| crystal | space group | system | method | result |
|---|---|---|---|---|
| MgGa₂Te₂S₂ | No. 166 | - | r2SCAN+rVV10 | calculated density 4.42 g cm⁻³; energy relative to competing phases -5 meV per atom; cohesion energy 3.59 eV per atom |
| ThFe₄B | No. 191 | - | r²SCAN | calculated density 9.34 g cm⁻³; energy relative to competing phases 30 meV per atom; cohesion energy 5.25 eV per atom; Fermi-level density of states 0.47 per eV per atom |
| LaPu₂O₆ | No. 164 | - | r²SCAN | calculated density 9.83 g cm⁻³; energy relative to competing phases 19 meV per atom; cohesion energy 6.54 eV per atom; Fermi-level density of states 0.33 per eV per atom |
| GaAlBi2 | I-42d | - | r2SCAN+rVV10 | calculated density 6.73 g cm⁻³; energy relative to competing phases 19 meV per atom; cohesion energy 2.95 eV per atom; Fermi-level density of states 0.00 per eV per atom |
| MnCuGa | P63/mmc | - | r²SCAN | calculated density 7.57 g cm⁻³; energy relative to competing phases -2 meV per atom; cohesion energy 3.51 eV per atom; Fermi-level density of states 0.28 per eV per atom |
| RhAl8 | I4/mmm | - | r²SCAN | calculated density 3.85 g cm⁻³; energy relative to competing phases 89 meV per atom; cohesion energy 4.02 eV per atom; Fermi-level density of states 0.50 per eV per atom |
| La₃Ag₄Sn₄ | No. 71 | ISPIN = 1 | r²SCAN | calculated density 7.87 g cm⁻³; cohesion energy 3.95 eV per atom; Fermi-level density of states 0.247 per eV per atom |
| Al₃BC | No. 194 | - | r²SCAN | calculated density 2.85 g cm⁻³; energy relative to competing phases 8 meV per atom; cohesion energy 5.11 eV per atom |